Calculated properties

## low cristobalite (SiO₂), (001) face, 7.0 Å film
PW91 results
remark: doubtful: it includes the strain energy of another functional's geometry
surface energy σ: 1.97 J/m^2
lab value: SiO2 (phase not stated): mean surface energy = 0.287 J/m²

## TiPtNiAl3 (Amm2), (010) surface, 7.8 Å film
SevenNet-l3i5 (machine-learned potential) results
surface energy σ: 1.33 J/m^2

## NaCl-type HfC, substitutional Sc on the Hf site, 1 in 16
DFT (LDA) results
length of lattice vector a: 4.578 Å
average nearest-neighbor distance at the 6-coordinate dopant site: 2.306 Å
ΔV/V (per-atom volumes): -0.033 %

## Zn₂SSe (P6₃mc, No. 186), substitutional Ga on the Zn site (next to 1 S and 3 Se), 1 in 16
DFT-r2SCAN results
substitutional energy: 1.76 eV

## CaF2-type CoSi₂(111) slab, 18.6 Å film
optB86b-vdW results
E_vac − EF: 5.26 eV
lab value: CoSi2 (Fm-3m): work function = 4.62 eV (polycrystal)

## alpha-quartz GeO2 (P3221), (0001) surface, 7.6 Å film
DFT-r2SCAN results
surface energy σ: 1.03 J/m^2

## Bi₂S₃ (R3̄m, No. 166), free-standing 2D crystal, 2 layers
r²SCAN+rVV10 results
ionization energy: 6.37 eV

## NaMnSb (P4/nmm)
MACE-MPA-0 (machine-learned potential) results
remark: not the ground state
V/N: 24.1 Å³/atom

## Zr₂SnGeSi₂N₈ (Pm, No. 6)
DFT-PBE results
calculated band gap: 1.77 eV

## Cs2AgYCl6 (I4/mmm), Se substituting for Cl, 1 in 18
DFT-PBEsol results
substitutional energy: 2.87 eV

## β-AlGaO₃
DFT-PBEsol results
energy relative to the composition-weighted average of Al₂O₃ and Ga₂O₃ in their C2/m forms: -15.52 meV per atom

## MoGeSi (I4mm, No. 107)
DFT-PBEsol results
length of lattice vector a: 3.242 Å
c: 8.002 Å
density: 7.767 g/cc
average nearest-neighbor distance: 2.615 Å
minimum nearest-neighbour distance: 2.613 Å